dissociation of adsorbed CH3CH(CH3)OH into adsorbed CH3CH(CH2)OH and H on PF3-precovered Ru(0001) (2.9 PF3 per nm²), in-plane cell area 1.02 nm² | RPBE//rev-vdW-DF2 | forward activation barrier from the adsorbed reactant: 0.97 eV | transition-state energy relative to that on the clean surface, both referenced to the gas phase: 0.10 eV
the reaction Al(N(CH3)2)F2* → Al(N(CH3)2)F* + F* on Al/Ru-terminated RuAl(110) | rev-vdW-DF2 (remark: this method puts whole depositions too far uphill) | reaction energy with each species adsorbed separately: 0.63 eV
gas-phase dissociation Zr(OMe)4(NCMe)⁻ (rearranged) → Zr(OMe)4⁻ + MeCN, NCMe: acetonitrile | ωB97M-V//ωB97X-D3(BJ) (remark: not checked against measurements; the ion may have a lower form) | dissociation energy (T = 0 K): 1.03 eV
clean TiN(100), S atom (bonded to C, and to Ti of the surface) of intact adsorbed COS, areal coverage of 0.86 per square nanometer | PBEsol ΔSCF on r2SCAN+rVV10 geometries (remark: not checked against measurements) | S 2p3/2 binding energy shift relative to S bonded to C in gas-phase COS (work function of the adsorbate-free surface added): -5.90 eV